LAK on r2SCAN geometries predicts that a Ga atom (bonded to 4 O; 3.94 Å from the defect) at an O vacancy holding one H (charge +1; as H on metal; the missing O was bonded to 4 In; nearest metals In at 2.0 Å, In at 2.4 Å, In at 2.5 Å, In at 2.6 Å and In at 3.2 Å) in amorphous In-Ga oxide (In:Ga = 3:1) (remark: such values missed their lab check; a learned potential made the glass) has a nuclear quadrupole coupling constant C_Q of ⁷¹Ga of -16.2 MHz. LAK on r2SCAN geometries gives InGaZnO4 (space group R3m) with 4% Ti substitution on the Ga sublattice (4.9×10²⁰ cm⁻³) (crystalline, Ga and Zn in distinct layers, ordered neutral dopants, lattice constants fixed at pristine r2SCAN values, SOC neglected) (remark: not checked against measurements) a Fermi energy measured from the bottom of the conduction band for rigid filling of the undoped host bands with as many electrons of 0.762 eV and a DOS(EF) of the pristine host under equivalent rigid-band electron doping of 1.2e+21 per eV per cm³. harmonic transition-state theory on RPBE//rev-vdW-DF2 predicts that the reaction SiH3SiHSiH3* → SiH3SiH* + SiH3* on Si-terminated PtSi(011) (axes b < a < c) (remark: an earlier saddle may be higher) has a lg(k_fwd/s⁻¹) at 200 °C of 1.8, a lg(k_fwd/s⁻¹) at 300 °C of 3.6, a lg(k_fwd/s⁻¹) at 400 °C of 4.9 and a lg(k_rev/s⁻¹) at 300 °C, site-normalised, unit coverages of 1.7. r²SCAN gives an O atom (bonded to 2 In, 1 Ga and 1 Zn; 3.62 Å from the defect) at an O vacancy (charge 0; the missing O was bonded to 3 Ga; nearest metals Ga at 1.5 Å, Ga at 1.7 Å, Ga at 2.3 Å, Ga at 3.1 Å and Zn at 3.1 Å) in amorphous In-Ga-Zn oxide (In:Ga:Zn = 1:4:1) (remark: not checked against measurements; a learned potential made the glass; with the core hole its sign may differ) an initial-state ΔBE(O 1s) vs. the O mean in the defect-free film of 0.11 eV and a defect-induced initial-state shift in the O 1s binding energy of the same atom of -0.12 eV. harmonic transition-state theory on rev-vdW-DF2 gives CH3CCHCCH3(ads) → CH3CCHCCH2(ads) + H(ads) on θ-CuAl2(001) (Al termination, O precoverage 10.9 nm⁻²) (surface cell area 1.46 nm²) (remark: this method missed its lab check on clean surfaces' barriers; the surface itself rearranges; the layer rearranges into a higher form than its reference, and a lower one may exist; the layer has a lower arrangement that the search missed; the barrier may be too high, as the path starts above the reactants' lowest state; may include a further rebuilding of the surface) a lg(k_rev/s⁻¹) at 300 °C, site-normalised, unit coverages of -9.3. transition-state theory on rev-vdW-DF2//r2SCAN+rVV10 (no better than guessing on published processes) predicts that the initial uptake of tricarbonyl(1,3-cyclohexadiene)ruthenium after the inhibitor bis(dimethylamino)dimethylsilane (100 Pa; a layer with a one-molecule gap in each cell wherever it stays) on bare Ru(0001) versus amorphous SiO2 with 4.1 OH per nm² (precursor at 10 Pa) (remark: this method missed its lab check on sticking probabilities; first steps on ideal surfaces, not a film's selectivity; one patch of a glass that a learned potential made; the slab has a lower form; this approach missed its lab check on selectivity; uptake on Ru(0001) may be too high; uptake on SiO2 may be too high) has a log10 of the relative uptake rate on Ru(0001) versus SiO2 at 250 °C of 14.5. r²SCAN predicts that a Zn atom (neighbours O at 2.00, 2.06, 2.13 and 2.17 Å; H at 1.85 Å; nearest metal Ga at 3.01 Å; 1.85 Å from the defect) at interstitial H (charge 0; as H on metal; nearest metals Zn at 1.9 Å, Zn at 2.5 Å, Ga at 2.5 Å, Zn at 2.7 Å and Ga at 3.0 Å) in amorphous In-Ga-Zn oxide (In:Ga:Zn = 1:3:2) (remark: a learned potential made the glass; the structure isn't a minimum in HSE06; the isotropic part lacks core polarization; this form is never the stable one in HSE06) has an isotropic ⁶⁷Zn hyperfine coupling constant of -21.3 MHz, a zinc-67 principal hyperfine parameter A of smallest magnitude of -4.8 MHz, a ⁶⁷Zn hyperfine principal value (intermediate in magnitude) of -26.6 MHz and a largest-magnitude principal value of the ⁶⁷Zn hyperfine tensor of -32.4 MHz. ωB97M-V/SMD//B3LYP-D4 gives the GeH(OH)2-GeH3 + HF reaction in water (Ge-Ge cleavage, Ge cluster model) (with 3 extra explicit water molecules and 1 M etchant, via an associative route) (remark: this method missed its lab check; the change with temperature is unreliable; ωB97M-V's barriers for Ge and SiGe are far above those from measured etch rates) a Gibbs free energy barrier at 80 °C (largest rise from the reactants or any preceding minimum) of 152.1 kJ/mol and a log₁₀(k_TST/s⁻¹) per bond (80 °C, [etchant] = 1 M) of -9.6.